BaMgPt2Al(100) surface in I-4m2, thickness t = 4.3 Å
functional: PET-OMAD-S (machine-learned potential)
surface formation energy: 0.85 J/m^2

Mg3Ir2PtIn3 in P-62m
functional: HSE06 hybrid DFT
calculated E_g: 0.00 eV

Rb2NiSb2, (100) film, about 7 Å thick (on the ordered crystal's own axes), with P for the outermost Sb
functional: DFT (PBEsol)
mean nearest-neighbour distance: 2.718 Å
distance between the outermost atomic planes: 5.479 Å
substituent–host nearest-neighbor distance in the film: 2.179 Å

ordered Cd0.2Zn0.8S0.2Se0.8(100) surface in I-4m2, thickness t = 8.0 Å
functional: PET-MAD-S 1.6 (machine-learned potential)
surface formation energy: 0.42 J/m^2

Pd3Al(101) surface in I4/mcm, thickness t = 6.7 Å
functional: r2SCAN meta-GGA
calculated E_g: 0.00 eV

HfTi2Al2 in P4/mbm
functional: MACE-MPA-0 (machine-learned potential)
C44: 94.79 GPa
ν_H: 0.262
speed of sound (longitudinal, polycrystalline): 6.293 km s⁻¹
polycrystalline shear wave velocity: 3.572 km s⁻¹
Debye temperature from elastic wave velocities: 455.9 K

EuAgSeF, (101) film, about 11 Å thick, with Te for the outermost Se
functional: DFT (PBEsol)
magnetic moment: 1.74 Bohr magnetons per atom

YScCu in P4/nmm
functional: r2SCAN meta-GGA
ΔH_f: -0.18 eV/atom